{"compound": "ThCoC2", "space_group": "Amm2", "method": "r2SCAN meta-GGA", "bulk modulus [GPa]": 196}
{"compound": "Ba3SbF4", "space_group": "P4/mmm", "method": "r²SCAN+rVV10", "ratio of the second-greatest to the greatest of the three principal plasma energies": 1}
{"compound": "Nd3NbO7", "space_group": "C2221", "method": "r2SCAN meta-GGA", "formation energy [eV per atom]": -3.51}
{"compound": "CaY2H4O2", "space_group": "Imm2", "method": "r2SCAN meta-GGA", "electron mass in the lightest direction [mₑ]": 0.36, "electron mass in the heaviest direction [mₑ]": 1.09, "density-of-states mass of the electrons [mₑ]": 0.67, "electrons' distance to the next band at their edge [eV]": 2.42, "electrons' least distance to the next band, among the states near their edge [eV]": 2.17, "hole mass in the lightest direction [mₑ]": 0.46}
{"compound": "CH2N2", "space_group": "Fdd2", "method": "r²SCAN, of the electrons alone, at long wavelengths", "refractive index": 1.982, "birefringence": 0.065}
{"compound": "NaBiTi2O6 (bismuth sodium titanate)", "space_group": "Pc", "method": "r²SCAN, static, by perturbation theory", "static d for like polarisations in the best direction [pm/V]": 24.12, "powder's static d [pm/V]": 15.57}
{"compound": "CaTaO3", "space_group": "Cmcm", "method": "r²SCAN+rVV10", "width of the clear window above the lowest plasmon [eV]": 2.28, "width of the hyperbolic range of photon energy [eV]": 2.20, "chroma C*": 33, "lightness L*": 66, "redness a*": -7, "yellowness b*": 32}
{"compound": "BaZr2P3", "space_group": "P-3m1", "method": "r2SCAN meta-GGA", "formation energy [eV per atom]": -1.42}